Simulation summary

CdSrBiAsO₆ (No. 146) | PET-MAD-S 1.6 (machine-learned potential) | elastic constant C44 53.57 GPa | Poisson's ratio (Hill average) 0.313 | longitudinal speed of sound in a polycrystal 5.487 km/s | transverse speed of sound in a polycrystal 2.861 km/s | elastic Debye temperature 403.9 K
W₂Re (No. 65) | r2SCAN meta-GGA | volume 16 Å³ per atom
AgIr₂Sn₂ (No. 164) | HSE06 hybrid DFT | volume 19 Å³ per atom
LuMo₅ (No. 123) | PET-OMAD-S (machine-learned potential) | lowest optical phonon at the zone centre (negative if imaginary) 75.53 cm⁻¹
AlB2N3 (Cm), -1% biaxial strain in the (001) plane | r2SCAN+rVV10 | volume 8 Å³ per atom
β-elemental tin | HSE06 hybrid DFT | lowest optical phonon at the zone centre (negative if imaginary) 47.35 cm⁻¹
Ti₂NiSi (No. 123) | RPA@r2SCAN | formation energy -0.5 eV per atom
BaPb₃S₄ (No. 65), [010] axis strained uniaxially by +1.6% | r2SCAN meta-GGA | energy relative to the unstrained cell 2.571 meV/atom | uniaxial stress, positive in tension 1.766 GPa
BaSrMg₂SiGe (No. 44) | optB86b-vdW | density of states within about 0.4 eV of the Fermi level 0.156 states/eV per atom
YInGa₂N₄ (No. 82), -2.4% equibiaxial strain in (001) | r2SCAN meta-GGA (remark: without LO-TO splitting) | highest zone-center phonon frequency 649 cm⁻¹
L10 TaIr, [100] axis strained uniaxially by +1.5% | DFT-LDA | density of states within about 0.2 eV of the Fermi level 0.715 states/eV per atom | mean Fermi velocity 6.517 10⁵ m/s | energy relative to the unstrained cell 4.053 meV/atom | uniaxial stress, positive in tension 5.454 GPa
Ba₄BiSb₃O₁₀ (No. 1) | HSE06 hybrid DFT | calculated band gap 2.8 eV
RhCo₂Sn (No. 123) | optB88-vdW | formation energy 0.0 eV per atom
Na₄Mg₂Zn₂SbAs₃ (No. 42) | AM05 | mean electron effective mass 0.03 electron masses
BaAlGaTe4 (P-42m) | r2SCAN meta-GGA | mean electron effective mass 0.29 electron masses
Cd4ZnS3Se2 (R3m) | TM | hole mass (harmonic mean over directions) 0.363 m_e
gadolinium disilicate (Gd₂Si₂O₇) (No. 12) | DD-RSH-CAM | calculated band gap 8.2 eV
GaAlPAs (No. 160), [0001] axis strained uniaxially by -3% | r2SCAN meta-GGA | calculated band gap 1.4 eV
CsAuC2 (P42/mmc) | DFT (PBEsol) | mean electron effective mass 0.34 electron masses
Mg₄ZnTe₅ (No. 160) | r2SCAN meta-GGA | hole mass (harmonic mean over directions) 0.423 m_e
Au₅BiF₈ (No. 12) | r2SCAN meta-GGA | calculated band gap 1.0 eV
Al3PAs2 (Imm2) | DFT (PBEsol) | static dielectric constant 11
NaCd₂AlS₄ (No. 121) | AK13 | mean electron effective mass 0.37 electron masses
Mg₂CoPtCu₄ (No. 139) | HSE06 hybrid DFT (remark: not the ground state) | net magnetic moment 0.2 μB per atom